{"compound": "Ta₈Ir₈Cu₃Ga₃Sn₅ (112̄0) surface", "space_group": "R3m", "method": "r²SCAN", "workfunction [eV]": 4.54}
{"compound": "Li5GeS2", "space_group": "P-3m1", "method": "r2SCANh", "calculated min. direct gap [eV]": 1.78, "calculated band-gap energy (incl. SOC) [eV]": 1.55, "volumetric mass density [g cm⁻³]": 2.23, "E_compound − E_competing phases [meV atom⁻¹]": 23}
{"compound": "HfAl₄C₄", "space_group": "P6̄m2", "method": "r²SCAN", "calculated band gap E_g [eV]": 0.00}
{"compound": "SmRh₄B₄", "space_group": "P4₂/nmc", "method": "r²SCAN", "mean atomic volume [Å3/atom]": 11.8}
{"compound": "Ca₁₅Hf₂Ti₁₃Tc₂O₄₈ (010) surface", "space_group": "P1", "method": "r²SCAN", "remark": "may be polar", "surface energy [J/m^2]": 1.17}
{"compound": "W₂₈Tc₄Si₇", "space_group": "P4mm", "method": "r²SCAN", "mean atomic volume [Å3/atom]": 15.3}
{"compound": "BiFeO₄", "space_group": "Cmmm", "method": "r2SCAN+U", "volumetric mass density [g cm⁻³]": 7.53, "E_compound − E_competing phases [meV atom⁻¹]": 42}
{"compound": "Pt2Au2Cd", "space_group": "R-3m", "method": "r²SCAN", "incompressibility [GPa]": 176}
{"compound": "Rh3Te8", "space_group": "R-3", "method": "r2SCAN+rVV10", "volumetric mass density [g cm⁻³]": 8.19, "E_compound − E_competing phases [meV atom⁻¹]": -19, "atomisation energy per atom [eV/atom]": 3.82, "D(E_F) [per eV per atom]": 0.30}
{"compound": "Li₂MnSnO₄", "space_group": "P4₁", "method": "r2SCAN+U", "formation energy from the elements [eV/atom]": -2.07}
{"compound": "NaAg3Ge2O6", "space_group": "C2/m", "method": "HSE", "calculated min. direct gap [eV]": 1.79, "calculated band-gap energy (incl. SOC) [eV]": 1.79}
{"compound": "ScZrMnAl₃", "space_group": "P3̄m1", "method": "r²SCAN", "incompressibility [GPa]": 101}